Simulation summary

formula, symmetry, system, functional, theoretical band gap [eV]
indium vanadate, "I41/a, #88", -, HSEsol, 3.03
LiAlF4, -, "(110) film, about 9 Å thick, with H for the outermost F", HSE06@PBE, 7.13